Computed values

cubic ordered In$_{0.25}$Al$_{0.75}$P [P-43m, cubic], Pt$_{\mathrm{In}}$, alloy with ordered site occupancies / DD-RSH-CAM / d$_{NN}$(Pt–P) at q = +2 2.32 Å / off-center displacement of Pt (charge state +2) 0.06 Å / d$_{NN}$(Pt–P) at q = +1 2.33 Å / off-center displacement of Pt (charge state +1) 0.14 Å / d$_{NN}$(Pt–P) at q = 0 2.37 Å / off-center displacement of Pt (charge state 0) 0.01 Å